crystal & symmetry & case & functional & remark & result \\
\hline
Zn3O2S & Imm2 & (100) surface, 5.2 Å film & GGA-PBE & - & E_vac − E_CBM 4.1 eV \\
cubic AlCsO₂ & Fd3̄m & neutral interstitial Al (Alᵢ), 32-atom cell & mBJ & - & calculated ε(lowest unoccupied) − ε(highest occupied) 2.014 eV \\
orthorhombic BaCsI₃ & Pnma & - & MACE-MPA-0 (machine-learned potential) & - & volume per atom 52 Å³/atom \\
CuPt-ordered AlAs₂Ga & R3m & neutral interstitial As (Asᵢ), 28-atom cell & HSE06+D3(BJ) & doubtful & calculated maximum bandgap in the neighbourhood of the Fermi energy 0.655 eV \\